Calculated properties

Compound	Case	Method	Remark	Ruthenium solute magnetic moment [μB]
Ru at the Σ17 (410)[001] symmetric tilt CSL boundary in fcc Cu	substituting for Cu, 3.79 solute atoms per nm²	LDA	the functionals differ on the solute's moment	0.00